DFT results

At the MS-B86bl level, a (001) slab of InK₄Br₅ (I4/m, tetragonal) (slab thickness = 13.1 Å) shows an ionization potential of 4.95 eV. According to r2SCAN+rVV10, Al₄NiPt₃La₂ (P4̄m2, tetragonal) has an electronic density of states near the Fermi level (within about 0.4 eV) of 0.693 states/eV per atom.